Computed values

AgSi4 [Fmmm]
functional: DFT-PBEsol
formation energy: 0.29 eV/atom

In2AgRbBr8 [P-1, triclinic]
functional: r2SCAN+D3(BJ)
remark: doubtful: it includes the strain energy of another functional's geometry
formation energy: -1.24 eV/atom

defect stannite zinc indium selenide
functional: PET-MAD-S 1.6+D3(BJ) (machine-learned potential)
formation energy: -0.75 eV/atom

HgMg5Cd6S6Te6 [P31m, trigonal]
functional: r2SCAN+D4
remark: doubtful: it includes the strain energy of another functional's geometry
formation energy: -0.85 eV/atom